DFT results

According to r2SCAN+rVV10, HfZrAlTiOx glass (Hf:Zr:Al:Ti = 51:25:14:10) (remark: a learned potential made the glass; this method failed its lab check; its conductivities tend to be low) has a Allen-Feldman thermal conductivity (100 K) of 0.412 W/(m K), a Allen-Feldman thermal conductivity (150 K) of 0.593 W/(m K), a Allen-Feldman thermal conductivity (200 K) of 0.733 W/(m K), a Allen-Feldman thermal conductivity (250 K) of 0.836 W/(m K), a Allen-Feldman thermal conductivity (400 K) of 1.00 W/(m K) and a Allen-Feldman thermal conductivity (500 K) of 1.06 W/(m K). According to r2SCAN+rVV10, zirconium scandium oxide glass (Sc/(Zr+Sc) = 0.06) (remark: a learned potential made the glass; this method failed its lab check; its conductivities tend to be low) has a Allen-Feldman thermal conductivity at 300 K of 1.06 W/(m K) and a thermal diffusivity at 300 K of 0.417 mm²/s.